First-principles data

O diffusion along the Σ17 (410)[001] symmetric tilt grain boundary in fcc Cu; r2SCAN (remark: this method missed its lab check); Em(O_i) along [001]: 0.43 eV; Em(O_i) along [1-40]: 1.33 eV
amorphous In-Ga-Zn-O (In:Ga:Zn = 1:2:1), O atom (bonded to 1 In and 2 Ga; 2.73 Å from the defect) at interstitial H (charge -1; as a hydroxyl; nearest metals Ga at 2.4 Å, Zn at 2.6 Å, In at 3.0 Å, Ga at 3.1 Å and Ga at 3.5 Å); r2SCAN (remark: such values missed their lab check; a learned potential made the glass; it may ionize in a larger cell; metals trap two of the electrons, and in HSE06 such forms are almost never as stable as charge +1); ¹⁷O QCC (C_Q): 5.60 MHz; electric field gradient asymmetry parameter: 0.52
ordered Hf0.5Zr0.5O2 [Pc], substitutional chromium impurity at the hafnium site, polar orthorhombic phase, Hf and Zr in alternate (001) planes, charge 0, spin 1, about C1 symmetry, nucleus: O with 1 Cr at 1.96 Å, 1 Hf at 2.03 Å and 1 Zr at 2.15 Å, 1.96 Å from the atom with the most spin; PBEsol on HSE06 geometries; isotropic hyperfine parameter a for ¹⁷O: 1.57 MHz; ¹⁷O dipolar hyperfine coupling T (A∥ = a_iso + 2T): 2.43 MHz; e²qQ/h for ¹⁷O: -3.03 MHz; local spin population from Voronoi analysis: 0.025 electrons
(0001)-oriented α-Al2O3 with its surface hydroxylated to 15.3 bridging OH per nm², surface O atom (bonded to 2 Al, and to Al of the adsorbate; level with the adsorbate-free surface's top heavy atom; one of 3 alike) beside the adsorbed product of the step O-H* + (O)2AlEt* → (O)3Al* + C2H6 (earlier: AlEt3 monomer binds at O-H and loses Et as C2H6, then the grafted group loses Et as C2H6 to another O-H), areal coverage of 0.73 per square nanometer; HSE06 ΔSCF on r2SCAN+rVV10 geometries (remark: its lab check passed, but had no case like this; the product may have lower forms); O 1s binding energy (referenced to the vacuum level of the adsorbate-free surface, calibrated to one measured line): 533.92 eV; ΔBE(O 1s) vs. the substrate peak: -0.23 eV
atomic P on the Al-terminated NiAl(100) surface, 1.5 P atoms/nm², most stable site; rev-vdW-DF2; height h of P above the top atoms of the bare surface: 1.42 Å; P–Al NN distance: 2.48 Å; P–Ni NN distance: 2.84 Å; Bader charge of the phosphorus atom: -1.80 e
amorphous In-Ga-Zn-O (In:Ga:Zn = 1:4:1), In atom (bonded to 6 O; 2.80 Å from the defect) at interstitial H (charge +1; as a hydroxyl; nearest metals Ga at 2.3 Å, Zn at 2.3 Å, Ga at 2.4 Å, Ga at 2.5 Å and In at 2.8 Å); LAK on r2SCAN geometries (remark: such values missed their lab check, which had only other elements; a learned potential made the glass; the sign means little, as η is near 1); ¹¹⁵In nuclear quadrupole coupling constant (C_Q): 191 MHz
amorphous In-Ga oxide (In:Ga = 3:1), O atom (bonded to 4 In; 2.47 Å from the defect) at an O vacancy with one H 2.3 Å away (charge -1; as H on metal; the missing O was bonded to 3 In; the metals nearest to the vacant site are In at 1.3 Å, In at 2.0 Å, In at 2.5 Å, In at 3.7 Å and In at 3.8 Å); r2SCAN (remark: not checked against measurements; a learned potential made the glass; the structure isn't a minimum in HSE06; it may ionize in a larger cell; metals trap two of the electrons, and in HSE06 such forms are almost never as stable as charge +1; without the cell's charged background, about 0.2 eV higher per unit of positive charge; with the core hole its sign may differ); ΔEB(O 1s, initial state) with respect to the pristine-film O average: -0.19 eV; defect-induced initial-state shift in the O 1s binding energy of the same atom: -0.11 eV
aluminum nitride (AlN), interstitial oxygen, total magnetization (μB): 1 for q = -1, 0 for q = -2, metastable minimum for q = -1; HISS (remark: one charge is never the lowest (negative U); this method missed its lab check); trap level Et − Ev (2-/1-): 2.77 eV; trap depth Ec − Et (2-/1-): 3.85 eV
amorphous In-Ga oxide (In:Ga = 1:1), O atom (neighbours Ga at 1.89 Å (which has 4 O), Ga at 2.15 Å (5 O), In at 2.22 Å (5 O), In at 2.38 Å (4 O); 2.68 Å from the defect) at interstitial H (charge -1; as H on metal; nearest metals Ga at 1.7 Å, In at 1.8 Å, Ga at 2.7 Å, In at 3.1 Å and Ga at 3.3 Å); HSE06 on r2SCAN geometries (remark: such values missed their lab check; a learned potential made the glass; usually not the lowest form at this charge; includes a lasting rearrangement of the glass); ¹⁷O QCC (C_Q): 2.66 MHz; electric field gradient asymmetry parameter: 0.48
a-SiOCN containing 11 at.% H (Si40O40N18C10H14 cell), reaction Si-C + HCl → Si-Cl + H-C of one molecule with one Si-C bond, attacked site SiO_2N_1C_1, representative 1.88 Å bond, leaving C bound to 4 Si at 105°, 111° and 122° to it; r2SCAN+rVV10 (remark: the glass is a bond-switching model; the highest of 2 saddles; rough, as the saddle's unstable mode wasn't resolved; a higher saddle may lie on the way); ZPE of the transition state minus that of the free gas and the empty glass: 0.10 eV
amorphous oxide of In and Zn in the atomic ratio 5:1, O atom (neighbours In at 2.10 Å (which has 5 O), In at 2.12 Å (5 O), In at 2.18 Å (6 O), In at 2.54 Å (6 O)), quenched sample no. 4, free of defects; r2SCAN (remark: not checked against measurements; a learned potential made the glass); ΔEB(O 1s, initial state) with respect to the pristine-film O average: -0.22 eV
the gas-phase ligand exchange In(C2H5)2F + Zn(C2H5)2 → In(C2H5)3 + Zn(C2H5)F; ωB97X-D3(BJ); S(TS) − S(reactants) at 298 K and 1 bar, singlet path, reactants at infinite separation: -200.9 J/(mol K); zero-point term in the enthalpy of activation for the singlet pathway, referenced to separated reactants: 2.7 kJ/mol
amorphous In-Ga-Zn-O (In:Ga:Zn = 2:1:1), In atom (bonded to 4 O at 2.01 to 2.11 Å), quenched sample no. 8, free of defects; r2SCAN with semicore states (remark: such values missed their lab check, which had only other elements; a learned potential made the glass); ¹¹⁵In nuclear quadrupole coupling constant (C_Q): -207 MHz
monoclinic zirconia [P2_1/c], substitutional titanium impurity at the zirconium site adjacent to an oxygen vacancy, charge 0, spin 1, on the O site with 3 Zr at a mean 2.09 Å, about C1 symmetry, nucleus: Zr with 6 O at 2.03 to 2.26 Å, 3.39 Å from the atom with the most spin; DD-PBE0 on HSE06 geometries (remark: not checked against measurements); ⁹¹Zr quadrupole coupling constant CQ: -47.1 MHz
isolated NO molecule on an unsupported 1H-MoS2 monolayer containing a vacancy of one Mo together with all six of its S neighbours, chemisorbed, molecule dissociated; r2SCAN+rVV10 (remark: one such state, which may not be the lowest); largest sheet-atom displacement: 0.25 Å; total magnetization: 1 μ_B; largest antiparallel atomic moment, magnitude in the PAW sphere: 0.15 μ_B; magnitude of the largest atomic moment in its PAW sphere: 0.43 μ_B
cubic cadmium sulfide [F-43m], interstitial manganese, μi = μi(pure element) for every species; rev-vdW-DF2 with HSE06 band edges (remark: a lower state may be missing; not checked against measurements); midgap formation energy: 0.20 eV; lowest-formation-energy charge state at midgap: 2 e
homogeneous gas-phase protolytic reaction between SiCl3I and HI producing SiCl2I2 and HCl; r2SCAN-D4//ωB97X-D3(BJ); reaction enthalpy ΔHr (298 K): 19.2 kJ/mol
OH-terminated α-cristobalite SiO2(101) with 4.9 single Si-OH groups per nm², band of the bend of OH bonded to Si (one mode per cell) at the reacting site after the step O-SiMe3* + InMe3 → O-InMe2* + SiMe4 (earlier: SiMe3(NMe2) binds at O-H and loses NMe2 as HNMe2), computational cell 1.6 nm² in area; r2SCAN+rVV10 (remark: not checked against measurements; the product may have lower forms); integrated IR absorption intensity per cell, polarised along the surface normal: 36 km/mol
TaCl5(ads) → TaCl4(ads) + Cl(ads) on TaSi2(10-12) (Si termination, Ta precoverage 17.7 nm⁻²), slab area 1.53 × 10⁻¹⁴ cm² per cell; harmonic transition-state theory on RPBE//rev-vdW-DF2 (remark: the surface itself rearranges; an adsorbed state may be short-lived; it may split as it lands; the layer has a lower arrangement that the search missed; may be too fast, as any rise to the separated fragments isn't counted); log10(kf/s⁻¹) at 200 °C: 2.8; log10(kf/s⁻¹) at 300 °C: 4.5; log10(kf/s⁻¹) at 400 °C: 5.7
Ru(CH2CHCH2)2(cod) adsorbed on Ru(0001) precovered with 7.5 NH per nm², 1.59 nm² cell, cod: 1,5-cyclooctadiene; rev-vdW-DF2 (remark: this method missed its lab check on clean surfaces; it may split as it lands; the layer has a lower arrangement that the search missed; it binds differently on the clean surface); coverage-induced change in adsorption energy from the clean surface (positive if weaker): 0.65 eV
amorphous In-Ga-Zn-O (In:Ga:Zn = 2:3:1), O atom (bonded to 3 Ga; 2.95 Å from the defect) at an O vacancy holding one H (charge +1; as H on metal; the missing O was bonded to 1 In and 2 Ga; nearest metals Ga at 1.8 Å, In at 2.2 Å, Ga at 2.5 Å, Ga at 3.4 Å and Ga at 3.8 Å); r2SCAN (remark: such values missed their lab check; a learned potential made the glass); ¹⁷O QCC (C_Q): 5.86 MHz; electric field gradient asymmetry parameter: 0.08
amorphous oxide of Ga and Zn in the atomic ratio 2:1, O atom (neighbours Ga at 1.86 Å (which has 4 O), Ga at 1.87 Å (4 O), Zn at 1.98 Å (4 O); 2.4 Å from the defect) at an O vacancy (charge +2; the missing O was bonded to 2 Ga and 1 Zn; nearest metals Zn at 1.7 Å, Ga at 2.2 Å, Ga at 2.6 Å, Ga at 3.1 Å and Zn at 3.1 Å); LAK with a full core hole on r2SCAN geometries (remark: such values missed their lab check; a learned potential made the glass; includes a lasting rearrangement of the glass); O K-edge XANES onset shift (same atom, with defect minus without): 0.31 eV; O K-edge NEXAFS centroid shift referenced to the same atom without the defect: -0.47 eV
protonolysis reaction Ta(CH3)3Cl2 + CH3C(O)OH → Ta(CH3C(O)O)(CH3)3Cl + HCl in the gas phase; PBE0-D3(BJ)//ωB97X-D3(BJ) (remark: the same calculation in ωB97M-V missed its lab check on activation energies; the saddle lies below the separated products); enthalpic barrier at 298 K from infinitely separated reactants along the singlet reaction path: -6.4 kJ/mol
CF2 on GaN(10-10) with every surface Ga bonded to one F and every surface N bonded to one H, coverage 1.01 × 10¹⁴ cm⁻², molecular state; r2SCAN+rVV10 (remark: at best metastable, as a reacted form is lower in r2SCAN+rVV10; a bond of the surface opens); shortest interfacial C-Ga bond, adsorbate C to substrate Ga: 1.95 Å; shortest interfacial C-N bond, adsorbate C to substrate N: 1.44 Å; largest C-F bond length change upon adsorption: 0.069 Å
isolated W adatom on Mo(110) whose top layer contains Ag at a fraction of 1/4; PBEsol (remark: not checked against measurements; the adatom is metastable, as it's lower once it enters or rearranges the surface; the added element's arrangement is assumed); ΔE_hop, easy direction: 1.704 eV; adatom–substrate atom exchange barrier: 1.791 eV
hexagonal lanthanum oxide [P-3m1], substitutional aluminum impurity at the lanthanum site adjacent to interstitial hydrogen, in the q = -1 charge state; r2SCAN (remark: such values missed their lab check); initial-state chemical shift of the oxygen 1s binding energy for one atom 3.7 Å from the centre of the defect, referenced to the perfect lattice: -0.41 eV; initial-state chemical shift of the oxygen 1s binding energy for one atom 4.0 Å from the centre of the defect, referenced to the perfect lattice: -0.14 eV; average change in oxygen 1s binding energy from its perfect-crystal value for 2 atoms 4.1 Å from the defect center (initial-state approximation): -0.11 eV; initial-state chemical shift of the oxygen 1s binding energy for one atom 4.9 Å from the centre of the defect, referenced to the perfect lattice: -0.04 eV; initial-state chemical shift of the oxygen 1s binding energy for one atom 5.4 Å from the centre of the defect, referenced to the perfect lattice: -0.15 eV; initial-state chemical shift of the oxygen 1s binding energy for one atom 5.5 Å from the centre of the defect, referenced to the perfect lattice: -0.37 eV
Ir(EtCp)(CO)2 + CH3 → Ir(cyclo[C(CH2CH2)CHCHCHCH])(CO)2 + CH4 (gas-phase abstraction); PW6B95-D3(BJ)//ωB97X-D3(BJ) (remark: the same calculation in ωB97M-V missed its lab check on transition metals' reaction enthalpies); reaction enthalpy ΔHr (298 K): -18.0 kJ/mol
carbon (C) [Fd-3m], boron-vacancy complex, μ_tot(q = +1) = 0 μB, μ_tot(q = 0) = 1 μB; HSE06 (remark: such barriers missed their lab check, and real ones can be far lower); classical hole capture barrier at charge 0 from the configuration coordinate diagram: 1.35 eV; hole capture barrier from Marcus theory (initial charge state 0): 1.21 eV
amorphous In-Ga-Zn oxide (In:Ga:Zn = 2:1:2), O atom (bonded to 1 In and 3 Zn at 1.98 to 2.46 Å), defect-free, quenched sample 7; LAK on r2SCAN geometries (remark: such values missed their lab check; a learned potential made the glass); ¹⁷O QCC (C_Q): 3.85 MHz
decomposition of the HBr adsorbate to Br and H adatoms on mixed Hf/N-terminated HfN(100); optB88-vdW//rev-vdW-DF2 (remark: the same calculation in rev-vdW-DF2 missed its lab check; probably too high; no saddle, as the path falls straight to the products; a reactant or product has no intact minimum); E_max(proposed path) − E(gas-phase reactant): -0.58 eV
substrate-free HfO2 film with a thickness of 6 cation layers, cut parallel to the (111) plane of the polar Pca21 crystal, polarization along c, 1×2 surface cell, positive and negative polar surfaces bearing 2 OH⁻ and 2 H⁺ respectively, La-doped (2 on Hf sites, with 1 O vacancy, per 90 Å² cell), dopants in the surface cation layer on the negative side; one-shot HSE06 on r2SCAN+rVV10 orbitals and geometries (remark: not checked against measurements; includes a lasting rearrangement of the host); reaction energy for La doping that consumes hexagonal La2O3 and yields monoclinic HfO2: -1.109 eV per La
amorphous oxide of In and Zn in the atomic ratio 1:5, In atom (neighbours O at 2.07, 2.08, 2.13, 2.14 and 2.18 Å; nearest metal Zn at 2.82 Å; 5.03 Å from the defect) at an O vacancy holding one H (charge 0; as H on metal; the missing O was bonded to 2 In and 1 Zn; nearest metals Zn at 2.0 Å, In at 2.1 Å, In at 2.6 Å, Zn at 2.8 Å and Zn at 3.0 Å); r2SCAN (remark: a learned potential made the glass; it may ionize in a larger cell; this form is never the stable one in HSE06); integrated s spin density within the atom's PAW sphere: 0.003 electrons; p-orbital spin population in the atom's PAW sphere: 0.003 electrons; spin-up minus spin-down d occupation in the atom's PAW sphere: 0.001 electrons